Computed values

Si nitride Si-N bond cleavage by H2F3⁻ (SiH(OH)2-NHSiH3 cluster, aqueous phase), microsolvated by 3 extra waters, 1 mol/L etchant, associative route by ωB97M-V/SMD//B3LYP-D4 (remark: this method missed its lab check) => ΔEel(separated reactants → reactant complex) -47.5 kJ/mol, Eel(TS1) − Eel(separated reactants) for Si–F bond formation with H transfer -24.1 kJ/mol, electronic energy of the adduct intermediate relative to the separated reactants -93.4 kJ/mol, electronic energy of the second saddle point (Si-N breaking) relative to the separated-reactant asymptote -89.9 kJ/mol, electronic energy of the post-reaction complex with respect to the separated reactants -110.4 kJ/mol
a-In–Ga–Zn–O with cation ratio In:Ga:Zn = 1:4:1, O atom (bonded to 3 Ga; 3.57 Å from the defect) at interstitial H (charge -1; as H on metal; nearest metals Ga at 1.7 Å, Zn at 1.8 Å, Ga at 2.8 Å, Ga at 3.0 Å and Ga at 3.1 Å) by HSE06 on r2SCAN geometries (remark: such values missed their lab check; a learned potential made the glass; usually not the lowest form at this charge) => ¹⁷O quadrupole coupling constant (C_Q) 5.84 MHz
adsorbed Ni(CO)4 on the silicon-terminated (111) surface of NiSi2 already bearing 2.6 N(CH3)2 per square nanometer, A = 1.15 nm² by RPBE//rev-vdW-DF2 (remark: the same calculation in rev-vdW-DF2 missed its lab check on clean surfaces; an adsorbed state may be short-lived) => adsorption energy, with more negative values meaning stronger binding 0.48 eV, change in adsorption energy relative to the clean surface (positive = weaker binding) 0.28 eV
interstitial hydrogen in amorphous indium yttrium oxide (In:Y = 5:1), q = +1, H attached to an O that binds In at 2.20 Å, In at 2.30 Å and Y at 2.47 Å, with the second-nearest O 1.77 Å from H by r²SCAN (remark: a learned potential made the glass; this method's wavenumbers just missed their lab check) => O-H stretching vibration wavenumber without anharmonic correction 3203 cm-1, interatomic distance of the O–H bond 0.991 angstrom, QTAIM charge of H 0.59 e